First-principles data

formula & theory & remark & segregation energy from its most stable site in bulk Mo (negative if bound) [eV] \\
\hline
intergranular diffusion of Nb along the Σ13 (431)[-111] symmetric tilt grain boundary of bcc Mo & DFT-PBEsol & the same calculation in r2SCAN missed its lab check & -0.28 \\